First-principles data

Compound  Space group  Case  Theory  Result
monoclinic K6Hg3O  C2/m  2 GPa  DFT-r2SCAN  longest center-to-vertex distance in the Hg coordination polyhedron 2.793 Å; ΔV/V -15.88 %
Ag2HgSnS2Se2  Fmm2  +1.2% biaxial strain in the (001) plane  DFT-r2SCAN  longest center-to-vertex distance in the Hg coordination polyhedron 2.683 Å; strain along the (001) plane normal -1.781 %